Formula; Symmetry; Method; r2SCAN electron mean free path at 300 K [nm]
indium bismuthide; P4/nmm; phonons alone in r2SCAN, at 300 K; 8.7
RuOs3Si4; Im-3m; phonons alone in r2SCAN, at 300 K; 39.6
RbAg3Au2; Cmcm; phonons alone in r2SCAN, at 300 K; 18.0
Dy3GaSn4; P-6; phonons alone in r2SCAN, at 300 K; 9.8
Ti4B2C2O; P-3m1; phonons alone in r2SCAN, at 300 K; 14.8
Mg2Hf3N5; R-3m; phonons alone in r2SCAN, at 300 K; 3.0
Sc6OsCu5; Immm; phonons alone in r2SCAN, at 300 K; 4.5
Ti8C4Bi; C2/m; phonons alone in r2SCAN, at 300 K; 4.6
Sc6GeSe5; C2/m; phonons alone in r2SCAN, at 300 K; 5.5
CaCu9Zn4; I4/mcm; phonons alone in r2SCAN, at 300 K; 11.2
Sc6Ir2O; P21/c; phonons alone in r2SCAN, at 300 K; 1.5
VB3; R-3m; phonons alone in r2SCAN, at 300 K; 4.8
PrNiGe; Pnma; phonons alone in r2SCAN, at 300 K; 1.8
Tb2MgGe2H; P4/mbm; phonons alone in r2SCAN, at 300 K; 7.2
Hf2TlC; P63/mmc; phonons alone in r2SCAN, at 300 K; 18.1
Ti6ReN4; I4/mmm; phonons alone in r2SCAN, at 300 K; 4.8
aluminum diboride; P6/mmm; phonons alone in r2SCAN, at 300 K; 27.3
Sc4O5; I4/m; phonons alone in r2SCAN, at 300 K; 5.0
Ti3MoC3; Cmcm; phonons alone in r2SCAN, at 300 K; 6.2
TiVB2; Pmma; phonons alone in r2SCAN, at 300 K; 7.3
CaCuZnAl3; P-6m2; phonons alone in r2SCAN, at 300 K; 14.6
SmGaSb2; C2221; phonons alone in r2SCAN, at 300 K; 11.1
Mg2HfB6; Cmmm; phonons alone in r2SCAN, at 300 K; 18.8
Zr8B12SeS; P-6m2; phonons alone in r2SCAN, at 300 K; 30.6
SmPd5Ag2; I4/mmm; phonons alone in r2SCAN, at 300 K; 27.0
Tl4PbBi3; P3m1; phonons alone in r2SCAN, at 300 K; 2.2
C15 CaAl2; Fd-3m; phonons alone in r2SCAN, at 300 K; 12.0
CaPt2AuB; P4/nmm; phonons alone in r2SCAN, at 300 K; 15.1
ZrBeSi; P63/mmc; phonons alone in r2SCAN, at 300 K; 31.4
MgNi; P4/mmm; phonons alone in r2SCAN, at 300 K; 32.6
ErHg2Cd; Fm-3m; phonons alone in r2SCAN, at 300 K; 11.4
Ni6Be5Zn3; P4/mmm; phonons alone in r2SCAN, at 300 K; 18.8